Q: What does HSE06 give for LiAgH2O2 (No. 28) (at 6 GPa)?
A: The calculated minimum vertical band gap is 2.580 eV.

Q: What does SevenNet-l3i5 (machine-learned potential) give for HfGeSi2O8 (No. 119)?
A: The atomic volume is 10.4 Å^3/atom.

Task: estimate the PBE result for Er6Fe16Ge7 (erbium iron germanide) (No. 225).
Answer: lattice parameter along the a axis 11.97 Å

Task: estimate the LDA result for a free-standing 2D crystal of CaCl2 (calcium chloride) (+1.5% uniaxial strain in its plane, at right angles to a shortest lattice vector).
Answer: strain energy 0.802 meV atom⁻¹ and uniaxial stress as force per unit width (positive for tension) 0.377 N/m